With ωB97M-V/SMD//B3LYP-D4 with no outer waters, we obtain for [Ce(C2O4)(H2O)7]⁺ in aqueous solution (capped square antiprismatic, doublet, ligand bound by 2 carboxyl O; ligand, in any protonation state: oxalate) an intrinsic atomic orbital partial charge on cerium of 1.43 e, a net IAO partial charge on the bound oxalate of -1.49 e, an average IAO charge per water ligand of 0.15 e, a most positive H atomic charge (IAO) of 0.426 e and a Nα − Nβ on Ce of 1.01.